Relaxed structures from a DFT study of these cases:
- the etch step (*Ge)3GeBr + Cl2(g) → (*Ge)2GeBrCl + *GeCl (Cl2 breaking the Ge-Ge back bond) on Ge(111), with one Br on each top Ge atom
- the etch step Cl2(g) → Cl (on a further Br) + Cl (on a further Ge), with the surface's Ge-Br parted, which frees BrCl (the first reaction of Cl2 near the Ge-Ge back bond of (*Ge)3GeBr) on Ge(111), with one Br on each top Ge atom

They can include metastable forms and reference structures, such as a clean host or a free molecule. Learned potentials proposed many of the starting structures, and made any amorphous part.

A slab (Br9Cl2Ge54H9), relaxed in r2SCAN+rVV10 with the first 27 atoms held:
74
Lattice="11.9997 0 0 -5.9999 10.3921 0 0 0 27.5" pbc="T T F"
H 0 0 6
H 4 0 6
H 8 0 6
H -2 3.464 6
H 2 3.464 6
H 6 3.464 6
H -4 6.928 6
H 0 6.928 6
H 4 6.928 6
Ge 0 0 7.541
Ge 4 0 7.541
Ge 8 0 7.541
Ge -2 3.464 7.541
Ge 2 3.464 7.541
Ge 6 3.464 7.541
Ge -4 6.928 7.541
Ge 0 6.928 7.541
Ge 4 6.928 7.541
Ge 0 2.309 8.358
Ge 4 2.309 8.358
Ge 8 2.309 8.358
Ge -2 5.773 8.358
Ge 2 5.773 8.358
Ge 6 5.773 8.358
Ge -4 9.237 8.358
Ge 0 9.237 8.358
Ge 4 9.237 8.358
Ge 0.006 2.304 10.79
Ge 7.994 2.307 10.79
Ge 4.003 2.351 10.829
Ge -1.998 5.754 10.798
Ge 2.004 5.8 10.803
Ge 6 5.796 10.799
Ge -3.977 9.225 10.795
Ge -0.008 9.225 10.795
Ge 3.999 9.254 10.757
Ge 2.009 1.138 11.604
Ge 5.995 1.137 11.605
Ge 9.999 1.166 11.608
Ge 0.02 4.608 11.61
Ge 7.987 4.612 11.618
Ge -1.994 8.053 11.642
Ge 2.023 8.113 11.615
Ge 5.981 8.109 11.6
Ge 4.002 4.682 11.709
Ge 1.99 0.968 14.04
Ge 6.031 0.976 14.045
Ge 2.475 8.002 14.022
Ge 5.587 8.046 14.008
Ge 10.004 1.255 14.057
Ge 0.069 4.594 14.056
Ge 7.953 4.611 14.068
Ge -1.98 7.932 14.094
Ge 4.015 4.319 14.208
Ge 0.277 6.908 14.806
Ge 7.752 6.93 14.82
Ge 2.104 10.296 14.774
Ge 5.907 10.328 14.802
Ge 1.929 3.244 14.88
Ge 6.096 3.247 14.88
Ge -1.991 3.563 14.863
Ge -1.99 10.241 14.852
Cl 4.04 5.883 15.792
Br 0.213 6.887 17.11
Br 7.832 6.881 17.127
Br 5.897 10.286 17.108
Br 2.005 10.366 17.126
Br 1.909 3.249 17.182
Br 6.11 3.243 17.184
Br -1.983 3.481 17.165
Br -2.002 10.279 17.156
Ge 3.257 8.275 18.962
Cl 1.388 8.149 20.124
Br 4.332 9.948 20.247

A slab (Br9Ge54H9), relaxed in r2SCAN+rVV10 with the first 27 atoms held:
72
Lattice="11.9997 0 0 -5.9999 10.3921 0 0 0 30" pbc="T T F"
H 0 0 6
H 4 0 6
H 8 0 6
H -2 3.464 6
H 2 3.464 6
H 6 3.464 6
H -4 6.928 6
H 0 6.928 6
H 4 6.928 6
Ge 0 0 7.541
Ge 4 0 7.541
Ge 8 0 7.541
Ge -2 3.464 7.541
Ge 2 3.464 7.541
Ge 6 3.464 7.541
Ge -4 6.928 7.541
Ge 0 6.928 7.541
Ge 4 6.928 7.541
Ge 0 2.309 8.358
Ge 4 2.309 8.358
Ge 8 2.309 8.358
Ge -2 5.773 8.358
Ge 2 5.773 8.358
Ge 6 5.773 8.358
Ge -4 9.237 8.358
Ge 0 9.237 8.358
Ge 4 9.237 8.358
Ge 0.003 2.308 10.794
Ge 4.003 2.308 10.795
Ge 8.003 2.308 10.794
Ge -1.997 5.772 10.795
Ge 2.003 5.772 10.794
Ge 6.003 5.772 10.794
Ge -3.997 9.236 10.794
Ge 0.003 9.236 10.794
Ge 4.003 9.236 10.794
Ge 2.004 1.152 11.615
Ge 6.005 1.152 11.615
Ge 10.004 1.152 11.615
Ge 0.005 4.616 11.615
Ge 4.004 4.616 11.614
Ge 8.004 4.616 11.615
Ge -1.995 8.08 11.615
Ge 2.005 8.08 11.615
Ge 6.004 8.08 11.615
Ge 2.006 1.152 14.064
Ge 6.005 1.151 14.064
Ge 10.006 1.152 14.064
Ge 0.006 4.616 14.065
Ge 4.005 4.616 14.064
Ge 8.005 4.616 14.065
Ge -1.994 8.079 14.064
Ge 2.005 8.08 14.065
Ge 6.006 8.08 14.065
Ge -1.993 3.46 14.847
Ge 2.007 3.46 14.847
Ge 6.006 3.46 14.847
Ge -3.993 6.924 14.847
Ge 0.007 6.924 14.848
Ge 4.007 6.924 14.847
Ge -5.993 10.388 14.847
Ge -1.993 10.388 14.847
Ge 2.007 10.389 14.847
Br -1.987 3.457 17.155
Br 2.011 3.457 17.155
Br 6.014 3.457 17.155
Br -3.987 6.921 17.156
Br 0.012 6.921 17.156
Br 4.012 6.92 17.155
Br -5.987 10.385 17.155
Br -1.987 10.384 17.155
Br 2.013 10.384 17.155

A slab (Br9Cl2Ge54H9), relaxed in r2SCAN+rVV10 with the first 27 atoms held:
74
Lattice="11.9997 0 0 -5.9999 10.3921 0 0 0 30" pbc="T T F"
H 0 0 6
H 4 0 6
H 8 0 6
H -2 3.464 6
H 2 3.464 6
H 6 3.464 6
H -4 6.928 6
H 0 6.928 6
H 4 6.928 6
Ge 0 0 7.541
Ge 4 0 7.541
Ge 8 0 7.541
Ge -2 3.464 7.541
Ge 2 3.464 7.541
Ge 6 3.464 7.541
Ge -4 6.928 7.541
Ge 0 6.928 7.541
Ge 4 6.928 7.541
Ge 0 2.309 8.358
Ge 4 2.309 8.358
Ge 8 2.309 8.358
Ge -2 5.773 8.358
Ge 2 5.773 8.358
Ge 6 5.773 8.358
Ge -4 9.237 8.358
Ge 0 9.237 8.358
Ge 4 9.237 8.358
Ge 0.003 2.307 10.794
Ge 4.002 2.307 10.794
Ge 8.003 2.308 10.794
Ge -1.997 5.772 10.794
Ge 2.002 5.771 10.794
Ge 6.003 5.772 10.794
Ge -3.997 9.237 10.794
Ge 0.002 9.236 10.794
Ge 4.001 9.235 10.794
Ge 2.004 1.153 11.618
Ge 6.004 1.153 11.614
Ge 10.004 1.152 11.615
Ge 0.004 4.615 11.616
Ge 4.005 4.615 11.614
Ge 8.004 4.616 11.616
Ge -1.996 8.081 11.616
Ge 2.002 8.079 11.615
Ge 6.004 8.081 11.614
Ge 2.007 1.152 14.068
Ge 6.007 1.153 14.063
Ge 10.01 1.155 14.064
Ge 0.01 4.617 14.066
Ge 4.008 4.615 14.062
Ge 8.008 4.617 14.065
Ge -1.991 8.081 14.065
Ge 2.015 8.085 14.065
Ge 6.011 8.082 14.063
Ge 8.011 0.001 14.845
Ge -1.99 3.462 14.848
Ge 6.009 3.46 14.847
Ge -3.99 6.924 14.849
Ge 0.014 6.928 14.842
Ge 4.015 6.923 14.842
Ge -1.99 10.389 14.85
Ge 2.01 3.461 14.851
Ge -5.991 10.389 14.851
Br 3.991 6.921 17.147
Br 10.002 3.446 17.156
Br 2.006 3.464 17.159
Br 6.007 3.454 17.155
Br -0.045 6.891 17.162
Br 7.997 6.92 17.157
Br -1.986 10.38 17.157
Br 2.001 10.364 17.151
Br 6.003 10.381 17.159
Cl 1.587 7.799 19.764
Cl 2.301 8.142 21.603

A slab (Br9Cl2Ge54H9), relaxed in r2SCAN+rVV10 with the first 27 atoms held:
74
Lattice="11.9997 0 0 -5.9999 10.3921 0 0 0 30" pbc="T T F"
H 0 0 6
H 4 0 6
H 8 0 6
H -2 3.464 6
H 2 3.464 6
H 6 3.464 6
H -4 6.928 6
H 0 6.928 6
H 4 6.928 6
Ge 0 0 7.541
Ge 4 0 7.541
Ge 8 0 7.541
Ge -2 3.464 7.541
Ge 2 3.464 7.541
Ge 6 3.464 7.541
Ge -4 6.928 7.541
Ge 0 6.928 7.541
Ge 4 6.928 7.541
Ge 0 2.309 8.358
Ge 4 2.309 8.358
Ge 8 2.309 8.358
Ge -2 5.773 8.358
Ge 2 5.773 8.358
Ge 6 5.773 8.358
Ge -4 9.237 8.358
Ge 0 9.237 8.358
Ge 4 9.237 8.358
Ge 0.003 2.308 10.795
Ge 4.004 2.309 10.794
Ge 8.004 2.308 10.794
Ge -1.996 5.773 10.794
Ge 2.004 5.772 10.795
Ge 6.004 5.772 10.794
Ge -3.996 9.237 10.794
Ge 0.005 9.237 10.794
Ge 4.004 9.237 10.794
Ge 2.006 1.153 11.614
Ge 6.006 1.153 11.615
Ge 10.005 1.153 11.615
Ge 0.005 4.617 11.615
Ge 4.006 4.617 11.615
Ge 8.006 4.616 11.613
Ge -1.993 8.082 11.612
Ge 2.006 8.081 11.615
Ge 6.005 8.081 11.612
Ge 2.008 1.152 14.064
Ge 6.008 1.152 14.064
Ge 10.008 1.153 14.065
Ge 0.007 4.616 14.065
Ge 4.009 4.615 14.064
Ge 8.007 4.617 14.061
Ge -1.991 8.082 14.059
Ge 2.008 8.08 14.065
Ge 6.007 8.08 14.06
Ge -1.992 3.462 14.847
Ge 2.009 3.46 14.846
Ge 6.01 3.46 14.847
Ge -3.989 6.927 14.837
Ge 0.009 6.925 14.845
Ge 4.011 6.924 14.846
Ge -5.99 10.387 14.844
Ge -1.99 10.389 14.846
Ge 2.01 10.388 14.848
Br -3.98 6.92 17.143
Br 2.012 3.456 17.155
Br 6.015 3.469 17.154
Br 10.002 3.457 17.157
Br 0.01 6.921 17.154
Br 4.022 6.926 17.156
Br -5.985 10.378 17.151
Br -1.984 10.387 17.154
Br 2.011 10.386 17.156
Cl 7.9 4.891 20.222
Cl 6.076 5.685 20.159

A slab (Br9Cl2Ge54H9), relaxed in r2SCAN+rVV10 with the first 27 atoms held:
74
Lattice="11.9997 0 0 -5.9999 10.3921 0 0 0 30" pbc="T T F"
H 0 0 6
H 4 0 6
H 8 0 6
H -2 3.464 6
H 2 3.464 6
H 6 3.464 6
H -4 6.928 6
H 0 6.928 6
H 4 6.928 6
Ge 0 0 7.541
Ge 4 0 7.541
Ge 8 0 7.541
Ge -2 3.464 7.541
Ge 2 3.464 7.541
Ge 6 3.464 7.541
Ge -4 6.928 7.541
Ge 0 6.928 7.541
Ge 4 6.928 7.541
Ge 0 2.309 8.358
Ge 4 2.309 8.358
Ge 8 2.309 8.358
Ge -2 5.773 8.358
Ge 2 5.773 8.358
Ge 6 5.773 8.358
Ge -4 9.237 8.358
Ge 0 9.237 8.358
Ge 4 9.237 8.358
Ge 0.003 2.307 10.795
Ge 4.003 2.307 10.794
Ge 8.003 2.308 10.794
Ge -1.997 5.772 10.794
Ge 2.003 5.771 10.794
Ge 6.003 5.772 10.794
Ge -3.998 9.236 10.794
Ge 0.002 9.236 10.794
Ge 4.002 9.235 10.795
Ge 2.005 1.152 11.617
Ge 6.004 1.152 11.615
Ge 10.004 1.152 11.615
Ge 0.004 4.616 11.615
Ge 4.005 4.615 11.614
Ge 8.004 4.616 11.615
Ge -1.996 8.08 11.615
Ge 2.002 8.079 11.615
Ge 6.004 8.08 11.614
Ge 2.008 1.152 14.067
Ge 6.007 1.153 14.064
Ge 10.01 1.154 14.064
Ge 0.009 4.616 14.065
Ge 4.009 4.616 14.063
Ge 8.007 4.616 14.065
Ge -1.992 8.082 14.065
Ge 2.016 8.084 14.064
Ge 6.01 8.081 14.063
Ge 8.01 0.001 14.846
Ge -1.991 3.462 14.848
Ge 2.011 3.461 14.849
Ge 6.009 3.461 14.848
Ge -3.99 6.924 14.848
Ge 0.014 6.928 14.839
Ge 4.014 6.923 14.845
Ge -5.991 10.389 14.849
Ge -1.99 10.389 14.85
Br 10.002 3.443 17.156
Br 2.009 3.463 17.156
Br 6.008 3.454 17.156
Br -0.042 6.891 17.158
Br 3.99 6.92 17.151
Br 7.995 6.919 17.155
Br -5.994 10.381 17.156
Br -1.985 10.379 17.158
Br 2.001 10.362 17.151
Cl 1.585 7.776 19.782
Cl 2.232 8.077 21.652

A slab (Br9Cl2Ge54H9), relaxed in r2SCAN+rVV10 with the first 27 atoms held:
74
Lattice="11.9997 0 0 -5.9999 10.3921 0 0 0 27.5" pbc="T T F"
H 0 0 6
H 4 0 6
H 8 0 6
H -2 3.464 6
H 2 3.464 6
H 6 3.464 6
H -4 6.928 6
H 0 6.928 6
H 4 6.928 6
Ge 0 0 7.541
Ge 4 0 7.541
Ge 8 0 7.541
Ge -2 3.464 7.541
Ge 2 3.464 7.541
Ge 6 3.464 7.541
Ge -4 6.928 7.541
Ge 0 6.928 7.541
Ge 4 6.928 7.541
Ge 0 2.309 8.358
Ge 4 2.309 8.358
Ge 8 2.309 8.358
Ge -2 5.773 8.358
Ge 2 5.773 8.358
Ge 6 5.773 8.358
Ge -4 9.237 8.358
Ge 0 9.237 8.358
Ge 4 9.237 8.358
Ge -0.113 9.303 10.706
Ge 0.027 2.292 10.798
Ge 8.038 2.295 10.792
Ge 3.996 2.365 10.818
Ge -1.969 5.746 10.792
Ge 2.034 5.792 10.812
Ge 6.011 5.768 10.828
Ge -4.044 9.214 10.817
Ge 4.003 9.197 10.812
Ge 1.847 8.17 11.447
Ge 2.03 1.138 11.625
Ge 10.036 1.115 11.607
Ge 6.001 1.176 11.551
Ge 0.051 4.604 11.607
Ge 8.031 4.6 11.611
Ge -2.014 8.068 11.554
Ge 4.037 4.642 11.781
Ge 6.006 8.04 11.779
Cl 3.6 7.184 13.542
Ge 1.688 8.261 13.894
Ge 6.087 1.057 13.969
Ge -1.856 8.054 13.972
Ge 2.073 1.106 14.083
Ge 10.147 1.053 14.06
Ge 0.156 4.531 14.059
Ge 8.171 4.519 14.055
Ge 4.23 4.531 14.352
Ge 6.208 7.92 14.351
Ge 6.214 3.277 14.815
Ge -1.833 3.361 14.846
Ge -3.714 6.832 14.819
Ge -1.91 10.339 14.82
Ge 8.087 0.039 14.855
Ge 2.149 3.406 14.947
Ge 0.022 6.82 14.859
Ge -5.88 10.284 14.948
Ge 4.884 6.421 16.018
Br 3.003 7.559 16.712
Br 6.161 3.097 17.107
Br -3.586 6.954 17.112
Br -1.973 10.37 17.124
Br 7.936 0.176 17.151
Br -1.907 3.405 17.152
Br -0.15 6.875 17.155
Br 2.026 3.462 17.252
Br -5.982 10.374 17.252
Cl 5.44 6.096 18.109
